| compound | space group | functional | remark | formation energy referenced to the C2/m phases of NbSn₂S₄Se₂ and NbSn₂Te₄Se₂ [meV/atom] |
|---|---|---|---|---|
| NbSn₂Te₂S₂Se₂ | Cm | MACE-MPA-0 (machine-learned potential) | doubtful: it includes the strain energy of another functional's geometry | -5.869 |